* HfTa3Ga4Sb4 (I4mm): HSE calculated VBM–CBM gap 0.00 eV